First-principles data

[HSE06] Zr2HfC3 (Immm, orthorhombic) (remark: doubtful: it includes the strain energy of another functional's geometry): formation energy = -1.0 eV/atom
[AM05] SrMgAg5 (I-4m2, tetragonal): density of states within about 0.2 eV of the Fermi level = 0.392 states/eV per atom
[PBEsol] NbNi2 (Immm, orthorhombic): volume = 13 Å³/atom
[PBEsol] SrBiAgSe3 (Cmcm): bulk modulus = 49 GPa